## trigonal Pb2BO3Br [P321, No. 150]
r2SCAN meta-GGA results
remark: signs depend on the cell's orientation
piezoelectric constant e11: 0.04 C/m2
piezoelectric constant e14: -0.10 C/m2

## Ba2Ca2BiPO [I4mm]
r2SCAN+rVV10 and r2SCAN results
remark: signs depend on the cell's orientation
piezoelectric constant e15: 0.03 C/m2
piezoelectric constant e31: -0.28 C/m2
piezoelectric constant e33: 0.42 C/m2

## Y3FeO6 [Cmc21]
r2SCAN+U and HSE06 results
remark: signs depend on the cell's orientation
piezoelectric constant e15: 0.24 C/m2
piezoelectric constant e24: 0.19 C/m2
piezoelectric constant e31: -0.04 C/m2
piezoelectric constant e32: -0.15 C/m2
piezoelectric constant e33: 0.23 C/m2

## hexagonal MnLa4OSe6 [P63mc, No. 186]
r2SCAN and HSE06 results
remark: signs depend on the cell's orientation
piezoelectric constant e15: -0.46 C/m2
piezoelectric constant e31: -0.06 C/m2
piezoelectric constant e33: -0.56 C/m2

## monoclinic AuAgBaGeSe4 [C2, No. 5]
r2SCAN+rVV10 and r2SCAN results
remark: signs depend on the cell's orientation
piezoelectric constant e34: -0.06 C/m2
piezoelectric constant e36: -0.08 C/m2

## orthorhombic Ge4Se9 [Pca21, No. 29]
r2SCAN+rVV10 and r2SCAN results
remark: signs depend on the cell's orientation
piezoelectric constant e15: 0.05 C/m2
piezoelectric constant e24: 0.01 C/m2
piezoelectric constant e31: -0.01 C/m2
piezoelectric constant e32: 0.02 C/m2
piezoelectric constant e33: 0.04 C/m2

## orthorhombic AlScN2 [Pmc21, No. 26]
r2SCAN meta-GGA results
remark: signs depend on the cell's orientation
piezoelectric constant e15: 0.16 C/m2
piezoelectric constant e24: 0.18 C/m2
piezoelectric constant e31: 0.73 C/m2
piezoelectric constant e32: 0.88 C/m2
piezoelectric constant e33: -3.20 C/m2

## monoclinic zirconium phosphate sulfate [Cc, No. 9]
r2SCAN meta-GGA results
remark: signs depend on the cell's orientation
piezoelectric constant e31: 0.00 C/m2
piezoelectric constant e32: -0.04 C/m2
piezoelectric constant e33: -0.02 C/m2
piezoelectric constant e35: 0.06 C/m2

## monoclinic strontium gallate [P21, No. 4]
r2SCAN meta-GGA results
remark: signs depend on the cell's orientation
piezoelectric constant e14: -0.17 C/m2
piezoelectric constant e16: -0.11 C/m2
piezoelectric constant e21: 0.02 C/m2
piezoelectric constant e22: -1.05 C/m2
piezoelectric constant e23: -0.29 C/m2
piezoelectric constant e25: -0.12 C/m2

## Y3ReO7 [C2221]
r2SCAN and HSE06 results
remark: signs depend on the cell's orientation
piezoelectric constant e14: -0.03 C/m2
piezoelectric constant e25: 0.04 C/m2
piezoelectric constant e36: 0.06 C/m2

## BaP10 [Cmc21]
r2SCAN meta-GGA results
remark: signs depend on the cell's orientation
piezoelectric constant e15: -0.18 C/m2
piezoelectric constant e24: -0.19 C/m2
piezoelectric constant e31: 0.03 C/m2
piezoelectric constant e32: -0.22 C/m2
piezoelectric constant e33: -0.14 C/m2

## tetragonal Cd2GeSiAs4 [I-4, No. 82]
r2SCAN+rVV10 and r2SCAN results
remark: signs depend on the cell's orientation
piezoelectric constant e14: 0.15 C/m2
piezoelectric constant e15: 0.02 C/m2
piezoelectric constant e31: -0.02 C/m2
piezoelectric constant e36: -0.10 C/m2

## Dy3NiGaS7 [P63]
r2SCAN and HSE06 results
remark: signs depend on the cell's orientation
piezoelectric constant e14: 0.01 C/m2
piezoelectric constant e15: 0.15 C/m2
piezoelectric constant e31: 0.01 C/m2
piezoelectric constant e33: -0.90 C/m2

## 4H-SnS2 [P63mc]
r2SCAN+rVV10 and r2SCAN results
remark: signs depend on the cell's orientation
piezoelectric constant e15: 0.06 C/m2
piezoelectric constant e31: 0.00 C/m2
piezoelectric constant e33: 0.02 C/m2

## LiNbO3-type FeScO3 [R3c]
r2SCAN+U and HSE06 results
remark: signs depend on the cell's orientation
piezoelectric constant e15: -0.45 C/m2
piezoelectric constant e22: -0.10 C/m2
piezoelectric constant e31: -0.57 C/m2
piezoelectric constant e33: -1.35 C/m2

## tetragonal Sn2CdBeP4 [I-4, No. 82]
r2SCAN meta-GGA results
remark: signs depend on the cell's orientation
piezoelectric constant e14: 0.01 C/m2
piezoelectric constant e15: 0.00 C/m2
piezoelectric constant e31: 0.02 C/m2
piezoelectric constant e36: 0.01 C/m2

## CdBeSe2 [Cm]
r2SCAN meta-GGA results
remark: signs depend on the cell's orientation
piezoelectric constant e11: 0.16 C/m2
piezoelectric constant e12: 0.02 C/m2
piezoelectric constant e13: -0.05 C/m2
piezoelectric constant e15: 0.04 C/m2
piezoelectric constant e24: -0.03 C/m2
piezoelectric constant e26: 0.02 C/m2

## hexagonal potassium hexafluorogermanate [P63mc, No. 186]
r2SCAN meta-GGA results
remark: signs depend on the cell's orientation
piezoelectric constant e15: 0.03 C/m2
piezoelectric constant e31: 0.12 C/m2
piezoelectric constant e33: 0.12 C/m2

## SrRhRuO6 [P312]
PBEsol+U results
remark: signs depend on the cell's orientation
piezoelectric constant e14: 0.10 C/m2
piezoelectric constant e22: 0.34 C/m2

## cubic ScMgCu3Se4 [P-43m, No. 215]
r2SCAN meta-GGA results
remark: signs depend on the cell's orientation
piezoelectric constant e14: 0.10 C/m2

## orthorhombic AlBi3S6 [Cmc21, No. 36]
r2SCAN+rVV10 and r2SCAN results
remark: signs depend on the cell's orientation
piezoelectric constant e15: -1.39 C/m2
piezoelectric constant e24: -0.85 C/m2
piezoelectric constant e31: -1.26 C/m2
piezoelectric constant e32: -1.33 C/m2
piezoelectric constant e33: 0.58 C/m2

## rhombohedral TiIn2MgO6 [R3, No. 146]
r2SCAN meta-GGA results
remark: signs depend on the cell's orientation
piezoelectric constant e11: -0.50 C/m2
piezoelectric constant e14: 0.36 C/m2
piezoelectric constant e15: -0.76 C/m2
piezoelectric constant e22: -0.22 C/m2
piezoelectric constant e31: -0.78 C/m2
piezoelectric constant e33: -1.80 C/m2

## hexagonal Fe2Ba3TeO9 [P63mc, No. 186]
r2SCAN+U and HSE06 results
remark: signs depend on the cell's orientation
piezoelectric constant e15: -0.46 C/m2
piezoelectric constant e31: -0.35 C/m2
piezoelectric constant e33: -0.45 C/m2

## NaO3 [Imm2]
r2SCAN and HSE06 results
remark: signs depend on the cell's orientation
piezoelectric constant e15: 0.18 C/m2
piezoelectric constant e24: -0.15 C/m2
piezoelectric constant e31: 0.19 C/m2
piezoelectric constant e32: 0.23 C/m2
piezoelectric constant e33: -0.45 C/m2

## rhombohedral Bi2GeSe4 [R3m, No. 160]
r2SCAN+rVV10 and r2SCAN results
remark: signs depend on the cell's orientation
piezoelectric constant e15: -0.32 C/m2
piezoelectric constant e22: -0.37 C/m2
piezoelectric constant e31: 0.02 C/m2
piezoelectric constant e33: -0.84 C/m2

## tetragonal InCuSiSe4 [I-4, No. 82]
r2SCAN+rVV10 and r2SCAN results
remark: signs depend on the cell's orientation
piezoelectric constant e14: 0.12 C/m2
piezoelectric constant e15: 0.07 C/m2
piezoelectric constant e31: 0.13 C/m2
piezoelectric constant e36: 0.27 C/m2

## tetragonal MnCoS2 [P-4m2, No. 115]
r2SCAN+U+rVV10 and HSE06 results
remark: signs depend on the cell's orientation
piezoelectric constant e15: 0.21 C/m2
piezoelectric constant e31: 0.29 C/m2

## triclinic PtSi3As2 [P1, No. 1]
r2SCAN meta-GGA results
remark: signs depend on the cell's orientation
piezoelectric constant e31: -0.05 C/m2
piezoelectric constant e32: -0.01 C/m2
piezoelectric constant e33: 0.16 C/m2
piezoelectric constant e34: -0.24 C/m2
piezoelectric constant e35: 0.12 C/m2
piezoelectric constant e36: 0.06 C/m2

## monoclinic HgAg2GeTe3S [Cm, No. 8]
r2SCAN+rVV10 and r2SCAN results
remark: signs depend on the cell's orientation
piezoelectric constant e31: -0.10 C/m2
piezoelectric constant e32: -0.15 C/m2
piezoelectric constant e33: 0.10 C/m2
piezoelectric constant e35: -0.11 C/m2

## Cu2HgI4 [P-42m]
r2SCAN+rVV10 and r2SCAN results
remark: signs depend on the cell's orientation
piezoelectric constant e14: -0.30 C/m2
piezoelectric constant e36: -0.28 C/m2

## GaP3O9 [Cc]
r2SCAN meta-GGA results
remark: signs depend on the cell's orientation
piezoelectric constant e11: 0.08 C/m2
piezoelectric constant e12: 0.13 C/m2
piezoelectric constant e13: 0.09 C/m2
piezoelectric constant e15: 0.03 C/m2
piezoelectric constant e24: -0.07 C/m2
piezoelectric constant e26: 0.03 C/m2

## BaDyFe4O7 [P1]
r2SCAN+U and HSE06 results
remark: signs depend on the cell's orientation
piezoelectric constant e21: 0.53 C/m2
piezoelectric constant e22: -0.17 C/m2
piezoelectric constant e23: 0.66 C/m2
piezoelectric constant e24: -0.99 C/m2
piezoelectric constant e25: -0.72 C/m2
piezoelectric constant e26: -0.14 C/m2